PBEsol run on rhombohedral KLi2P [R-3m, rhombohedral] (remark: doubtful) finished: average electronic part of the relative permittivity = 5.934, long-wavelength index of refraction (isotropic average) = 2.436
LDA run on β-Al2TiO5 finished: average electronic part of the relative permittivity = 4.196, long-wavelength index of refraction (isotropic average) = 2.048; vs experiment: refractive index = 2.06 (at 589 nm, greatest principal value)